First-principles data

HfLiRbF6 (P312, No. 149) / PET-MAD-S 1.6 (machine-learned potential) / lowest optical phonon at the zone centre (negative if imaginary) 65.67 cm⁻¹
Cr2V3 (I4/mmm, No. 139) / SevenNet-l3i5 (machine-learned potential) / lowest optical phonon at the zone centre (negative if imaginary) 131.6 cm⁻¹
LiCu2F4 (Fd-3m) / SevenNet-l3i5 (machine-learned potential) / lowest optical phonon at the zone centre (negative if imaginary) -131.9 cm⁻¹
MgZnSSe (Pm), -1.6% biaxial strain in the (001) plane / DFT (PBEsol) / lowest optical phonon at the zone centre (negative if imaginary) 52.89 cm⁻¹ / mean electronic relative permittivity 5.501 / long-wavelength refractive index (mean over directions) 2.345